Computed values

With harmonic transition-state theory on rev-vdW-DF2, we obtain for the elementary step Rh(C2H5)(CO)2* + H* → Rh(CO)2* + C2H6* on Rh(111) (remark: this method missed its lab check on barriers) a log10(k_f/s⁻¹) at 200 °C, per site at unit coverages of 2.2, a log10(k_f/s⁻¹) at 300 °C, per site at unit coverages of 4.5, a log10(k_f/s⁻¹) at 400 °C, per site at unit coverages of 6.1 and a log10 k_b (s⁻¹ per site, unit coverages) at 300 °C of 4.7.
With HSE06 on r2SCAN+rVV10 geometries, we obtain for a heterobilayer with PtSe2 on top of polar CuInP2Se6 (√3×√3 overlayer rotated by 30° on a 1×1 polar layer strained to match it, the polar layer's out-of-plane polarization pointing into PtSe2, which sits on the side holding the Cu) (remark: not checked against measurements) a valence-band offset ΔE_v (PtSe2 minus polar layer) of 0.131 eV, an E_VBM(PtSe2) − E_vac(below the polar layer) of -6.277 eV, a conduction band edge difference (PtSe2 minus polar layer) of -0.115 eV and an E_C of PtSe2 relative to E_vac on the polar-layer side of the stack of -4.341 eV.